Formula & Space group & Case & Method & Defect formation energy [eV] \\
\hline
CuO & P42/mmc & neutral Cu vacancy, Cu-rich & r²SCAN & 2.13 \\
Ir$_3$Si$_5$Y$_2$ & Ibam & neutral vacancy on the Si sublattice, 8g site at (0, 0.23, 0.25), under Si-rich conditions & r²SCAN & 2.01 \\
orthorhombic-I ZrO2 & Pbca & neutral Zr vacancy, Zr-rich & r²SCAN & 15.67 \\
Zr3Ta2C5 & R-3m & neutral C vacancy, site 6c at 0 0 0.3, C-rich & r²SCAN & 0.91 \\
Mn$_7$O$_{12}$Sr & Im-3 & neutral vacancy on the O sublattice, O-rich & r2SCAN+U & 3.23 \\
SrSi2O5 & Cmce & neutral O vacancy, site 8f at 0 0.01 0.76, O-rich & r²SCAN & 5.31 \\
CCo$_2$Ta$_4$ & Fd-3m & neutral vacancy on the Co sublattice, Co-rich & r²SCAN & 1.88 \\
CoGaY & Pnma & neutral vacancy on the Y sublattice, Y-rich & r²SCAN & 3.25 \\
Al$_3$NZr$_3$ & Fd-3m & neutral vacancy on the N sublattice, N-rich & r²SCAN & 3.94 \\
AgCr$_2$S$_4$ & Fd-3m & neutral vacancy on the Ag sublattice, Ag-rich & r²SCAN & 1.44 \\
BC$_3$ClCsF$_9$ & P2$_1$3 & neutral vacancy on the F sublattice, Wyckoff position 12b (0.01, 0.74, 0.95), in the F-rich limit & r²SCAN & 4.42 \\
changchengite (BiIrS) & - & neutral vacancy on the S sublattice, S-rich & r²SCAN & 3.30 \\